Simulation summary

[HSE06-D3(BJ)//r2SCAN+rVV10] β-Si₃N₄(0001) with NH₂ at 6.0 × 10¹⁴ cm⁻² and NH at 6.0 × 10¹⁴ cm⁻², reaction N-SiH2(NMe2)* + NH3 → N-SiH2(NH2)* + HNMe2 (co-reactant's ligand exchange; following N-H* + SiH2(NMe2)2 → N-SiH2(NMe2)* + HNMe2; the grafted Si is bonded to one NH of the surface), A_cell = 1.50 nm²: vacuum-referenced LUMO level of the slab after the step and desorption of any gaseous product = -0.73 eV
[HSE06-D3(BJ)//r2SCAN+rVV10] amorphous SiO2 with 4.1 F per nm², etch step (*O)SiF3 + *Si-F → *O-*Si + SiF4(g) (SiF4 leaving, with a neighbour's F; once the site has reacted with 2 HF), at the Si that starts bonded to F at 1.56, F at 1.57, F at 1.57 and O at 1.60 Å, whose 1.60 Å bond breaks, 1.45 nm² cell (remark: one edge is a state of the slab's back; one patch of a glass that a learned potential made; one site of one small amorphous model; the surface is metastable, as it has a lower form): E_LUMO − E_vac of the slab (after the step, any gaseous product desorbed) = -2.19 eV